| crystal | symmetry | functional | result |
|---|---|---|---|
| orthorhombic Sr2Pt5Cu5 | Pmmm, orthorhombic | DFT (r2SCAN) | nearest neighbours (Cu–Cu) 2.50 Å; nearest neighbours (Pt–Cu) 2.56 Å; nearest neighbours (Sr–Cu) 3.03 Å |
| La5Ge4 | Pnma | DFT (r2SCAN) | nearest neighbours (Ge–Ge) 2.69 Å; nearest neighbours (La–Ge) 3.07 Å |
| LaNi2Zn3 | P6/mmm | DFT (r2SCAN) | nearest neighbours (Ni–Zn) 2.52 Å; nearest neighbours (La–Ni) 3.04 Å |
| monoclinic C4H12N18O4Zn | P2_1/c, monoclinic | r2SCAN+rVV10 | nearest neighbours (O–H) 0.97 Å; nearest neighbours (N–H) 1.05 Å; nearest neighbours (N–N) 1.28 Å; nearest neighbours (C–N) 1.33 Å; nearest neighbours (Zn–N) 2.08 Å |
| BaMg6Ga4 | P-6m2 | DFT (r2SCAN) | nearest neighbours (Mg–Ga) 2.74 Å; nearest neighbours (Ba–Mg) 3.62 Å |
| monoclinic HfIr | P2_1/m, monoclinic | DFT (r2SCAN) | nearest neighbours (Hf–Ir) 2.73 Å |
| monoclinic V8CrMn2 | C2/m, monoclinic | DFT (r2SCAN) | nearest neighbours (V–Cr) 2.50 Å; nearest neighbours (V–V) 2.52 Å; nearest neighbours (V–Mn) 2.53 Å |
| cubic CaMn7O12 | - | r2SCAN+U | nearest neighbours (Mn–O) 1.93 Å; nearest neighbours (Ca–O) 2.64 Å |
| orthorhombic Cs2LiAgSe2 | Ibam, orthorhombic | r2SCAN+rVV10 | nearest neighbours (Li–Se) 2.67 Å; nearest neighbours (Ag–Se) 2.78 Å; nearest neighbours (Cs–Se) 3.55 Å |
| cubic CaLaPdGa | F-43m, cubic | DFT (r2SCAN) | nearest neighbours (Ca–Ga) 3.17 Å; nearest neighbours (Ca–Pd) 3.17 Å; nearest neighbours (La–Pd) 3.17 Å |
| orthorhombic Co2In2Ga | Immm, orthorhombic | DFT (r2SCAN) | nearest neighbours (Co–Co) 2.37 Å; nearest neighbours (Co–Ga) 2.38 Å; nearest neighbours (Co–In) 2.78 Å |
| tetragonal Hf3CoRh2 | P4/mmm, tetragonal | DFT (r2SCAN) | nearest neighbours (Hf–Co) 2.77 Å; nearest neighbours (Hf–Rh) 2.79 Å |
| orthorhombic Fe9Ti3O16 | Pnnm, orthorhombic | r2SCAN+U | nearest neighbours (Fe–O) 1.88 Å; nearest neighbours (Ti–O) 1.94 Å |
| rhombohedral La8GeAs3Te4 | R-3m, rhombohedral | r2SCAN+rVV10 | nearest neighbours (La–Ge) 3.05 Å; nearest neighbours (La–As) 3.06 Å; nearest neighbours (La–Te) 3.27 Å |
| monoclinic Cu2TiSe3 | C2/m, monoclinic | DFT (r2SCAN) | nearest neighbours (Cu–Se) 2.38 Å; nearest neighbours (Ti–Se) 2.44 Å |
| rhombohedral Ag6MnCl12 | R-3, rhombohedral | r2SCAN+U+rVV10 | nearest neighbours (Mn–Cl) 2.43 Å; nearest neighbours (Ag–Cl) 2.46 Å |
| monoclinic Gd2Mo2C3 | C2/m, monoclinic | DFT (r2SCAN) | nearest neighbours (Mo–C) 2.06 Å; nearest neighbours (Gd–C) 2.47 Å |
| monoclinic Ba5IrAg | C2/c, monoclinic | DFT (r2SCAN) | nearest neighbours (Ba–Ir) 3.02 Å; nearest neighbours (Ba–Ag) 3.36 Å |
| trigonal MnCoGe | P3m1, trigonal | DFT (r2SCAN) | nearest neighbours (Co–Ge) 2.35 Å; nearest neighbours (Mn–Co) 2.62 Å |
| TlGd(PO4)2 | I-4m2 | DFT (r2SCAN) | nearest neighbours (P–O) 1.54 Å; nearest neighbours (Gd–O) 2.34 Å; nearest neighbours (Tl–O) 2.35 Å |
| tetragonal MoPt9Al2 | P4/mmm, tetragonal | DFT (r2SCAN) | nearest neighbours (Pt–Al) 2.70 Å; nearest neighbours (Mo–Pt) 2.76 Å; nearest neighbours (Pt–Pt) 2.76 Å |
| orthorhombic Zr6In5Al | Immm, orthorhombic | DFT (r2SCAN) | nearest neighbours (Zr–Al) 3.04 Å; nearest neighbours (Zr–In) 3.05 Å; nearest neighbours (In–In) 3.09 Å |
| monoclinic RhPoCl | C2/m, monoclinic | r2SCAN+rVV10 | nearest neighbours (Rh–Cl) 2.52 Å; nearest neighbours (Rh–Po) 2.64 Å |
| monoclinic TlPb2NpBr8 | P2/m, monoclinic | r2SCAN+rVV10 | nearest neighbours (Np–Br) 2.88 Å; nearest neighbours (Pb–Br) 2.94 Å; nearest neighbours (Tl–Br) 3.21 Å |